DFT results

Compound, Symmetry, Case, Theory, Fraction of the ballistic conductance carried by surface states (more than 75% of their weight within 5 Å of the surface) [%]
ZrSi2, Cmcm, "free-standing 3.96 nm thick (010) film, 26 atomic layers, both faces Si-terminated and cut 2.14 Å above the next Zr layer, 300 K, current along [001], by projection on atomic spheres", r2SCAN, 32